First-principles data

- gaseous ReH, name: rhenium monohydride: binary-encounter-Bethe (BEB) theory on Hartree-Fock orbitals with an ωB97M-V threshold (remark: not checked against measurements; Hartree-Fock's electronic state may differ from DFT's) total electron-impact ionization cross section at 50 eV 6.22 Å², total electron-impact ionization cross section at 70 eV 6.19 Å², total electron-impact ionization cross section at 100 eV 5.80 Å², total electron-impact ionization cross section at 200 eV 4.45 Å², total electron-impact ionization cross section at 500 eV 2.58 Å², total electron-impact ionization cross section at 1000 eV 1.56 Å²
- the gas-phase dissociative ionization e⁻ + V(NH2)2 → V(NH2)⁺ + NH2 + 2 e⁻: CCSD(T)//ωB97X-D3(BJ) (remark: not checked against measurements) reaction threshold energy from thermochemistry at 0 K 10.46 eV
- tetragonal (P42/nmc) HfO2 with Y on 12.5% of the cation sites, Ce on 6.25% of the cation sites and compensating vacancies on 3.12% of the O sites, stress-free, one quasi-random Hf26Y4Ce2O62 cell: r2SCAN+rVV10 (remark: this method missed its lab check; the tetragonal cell is distorted, and is tetragonal only on average; linear only in small fields; functionals disagree widely) one third of the trace of the static dielectric tensor at fixed strain 41.3, smallest principal value of ε_r^S (static) 22.2, intermediate principal static κ at fixed strain 35.6, highest principal component of the static clamped-strain permittivity 66.2
- Si2H6(ads) → 2 SiH3(ads) on Mo(111): rev-vdW-DF2 (remark: not checked against measurements) ΔE_r (each adsorbed species calculated separately) -3.29 eV
- aqueous Si(OH)3-OSi(OH)3 + HF + H3O⁺ reaction (Si–O cleavage, SiO2 cluster model), associative reaction path, 1 M etchant as a preformed complex, 3 added explicit waters: r2SCAN-D4/SMD//B3LYP-D4 (remark: this method missed its lab check; the change with temperature is unreliable) common logarithm of the transition-state theory (TST) rate per bond per second with 1 molar pre-associated etchant at 80 °C 3.3
- gas-phase reaction Ru(EtCp)(dmpd) + HF → Ru(EtCp)F + Hdmpd, dmpd: 2,4-dimethylpentadienyl: ωB97M-V//PBE0-D3(BJ) (remark: not checked against measurements; the saddle lies below the separated products; the barrier from the reactants' complex may be much higher) Δ‡H (one step, 298 K, from separated reactants) 71.5 kJ mol⁻¹, one-step free-energy barrier at T = 298 K and p = 1 bar, measured from the isolated reactants 114 kJ mol⁻¹, one-step free-energy barrier at T = 500 K and p = 1 bar, measured from the isolated reactants 144 kJ mol⁻¹, one-step free-energy barrier at T = 700 K and p = 1 bar, measured from the isolated reactants 174 kJ mol⁻¹
- anatase TiO2(001) hydroxylated to 4.7 terminal OH groups/nm², surface O atom (bonded to H and Ti, and to In of the adsorbate; donating an H bond to O; level with the adsorbate-free surface's top heavy atom) beside the adsorbed product of the step O-H* + InMe3 → O-InMe2* + CH4, θ = 0.78 nm⁻²: HSE06 ΔSCF on r2SCAN+rVV10 geometries (remark: its lab check passed, but had no case like this; the real surface's full reconstruction is left out; the product may have lower forms) O 1s XPS peak position on a binding-energy scale zeroed at the adsorbate-free surface's vacuum level and calibrated with one measured line 536.69 eV, O 1s binding energy shift relative to the substrate peak 0.93 eV
- NH3 on dried a-SiO2, free OH density 1.4 × 10¹⁴ cm⁻², with strained, exposed Si, molecular adsorbate, areal density 0.69 nm⁻²: r2SCAN+rVV10 (remark: one small patch, and a learned potential made the glass; the surface is metastable, as it has a lower form) length of the shortest adsorbate-to-surface N-Si bond 1.90 Å, largest Δr(N–H) upon adsorption 0.005 Å
- splitting of the silicon model compound Si(SiH3)F2-SiH3 at the Si-Si bond by the F⁻ anion in water, associative attack at 1 molar etchant, with 3 more water molecules included explicitly: DLPNO-CCSD(T)/CBS//B3LYP-D4 plus ωB97M-V/SMD solvation (remark: this method missed its lab check; no saddle was found, so a constrained structure stands in for it; in ωB97M-V/SMD it lies below a neighboring minimum, so is no barrier from that side) Gibbs free energy of the first transition state (Si-F bond formation) relative to the separated reactants at 25 °C 30.8 kJ mol⁻¹
- amorphous InGaZnO4 (cooled at 270 K/ps), O atom (bonded to 3 Zn; 3.39 Å from the defect) at an O vacancy holding two H (charge 0; as two H on metals; the missing O was bonded to 2 Ga and 1 Zn; nearest metals Zn at 1.8 Å, Ga at 2.0 Å, Ga at 2.2 Å, In at 3.6 Å and Zn at 3.7 Å): DFT (r2SCAN) (remark: such values missed their lab check; a learned potential made the glass; includes a lasting rearrangement of the glass) ¹⁷O quadrupolar coupling constant C_Q 5.78 MHz, electric field gradient asymmetry parameter 0.24
- NH3(ads) on clean Ni(111), molecular adsorbate, areal density 1.20 nm⁻²: r2SCAN+rVV10 Q_Bader(adsorbate), net 0.12 e, change in surface work function due to the adsorbate -1.06 eV, adsorbate spin magnetic moment from Hirshfeld partitioning (absolute value) 0.02 μ_B
- O-adsorbed W(110) (θ = 7.1 O/nm², initially adsorbate-free surface), removal of one surface atom as W(g), 0.85 nm² supercell: RPBE//r2SCAN+rVV10 (remark: not checked against measurements; an upper bound) energy required for removal at the least strongly held site found, any ligands being taken from the surface 8.68 eV